Q: What does GGA-PBEsol give for the neutral cadmium vacancy (site 3 of 5) in monoclinic Cd5HgS6 [Pm, #6] (24-atom supercell)?
A: The average outward displacement of the defect's nearest neighbors is -0.114 Å and the maximum host-atom displacement is 0.204 Å.